{"compound": "fluorinated m-HfO2(-111) at a coverage of 18.3 F atoms nm⁻²", "system": "Si atom (bonded to 4 O) of intact adsorbed Si(OEt)4, adsorbed at an areal density of 0.76/nm²", "method": "HSE06 ΔSCF on r2SCAN+rVV10 geometries", "remark": "not checked against measurements; the surface is metastable, as it has a lower form; a bond of the surface opens", "core-level Si 2p3/2 binding-energy shift (relative to Si bonded to 4 O in gaseous Si(OEt)4) [eV]": 2.28}
{"compound": "adsorbate-free Mo (110) facet", "system": "Si atom (bonded to 4 Mo of the surface) of reacted SiI4 (split into Si (on Mo) and 4 × I (on Mo)), adsorbed at an areal density of 0.89/nm²", "method": "r2SCAN ΔSCF on r2SCAN+rVV10 geometries", "remark": "not checked against measurements; other products may be lower", "XPS chemical shift of Si 2p3/2 vs. Si bonded to 4 I in SiI4(g) (adsorbate-free surface work function added) [eV]": -6.06, "initial-state Si 2p3/2 binding energy shift (vs. Si bound to 4 I in gaseous SiI4, work function of the adsorbate-free surface added) [eV]": -3.30, "final-state (FS) term of the Si 2p3/2 CLS (ref. Si bound to 4 I in SiI4 gas, adsorbate-free surface WF added) [eV]": -2.76}
{"compound": "bare AlN(10-10) surface", "system": "Si atom (in C5H16NSi2; bonded to N and 3 C) of reacted SiMe3(NHSiMe3) (split into C5H16NSi2 (on Al and N) and CH3 (on Al)), adsorbed at an areal density of 0.59/nm²", "method": "PBEsol ΔSCF on r2SCAN+rVV10 geometries", "remark": "not checked against measurements; other products may be lower", "ΔEB(Si 2p3/2) vs. gas-phase SiMe3(NHSiMe3) Si bonded to N and 3 C [eV]": 0.23}